At the GGA-PBEsol level, TiNbN2(11-20) [P3m1, No. 156] (film thickness 6.4 Å) shows a density of electronic states g(E) within roughly 0.2 eV on either side of the Fermi level of 0.597 states/eV per atom.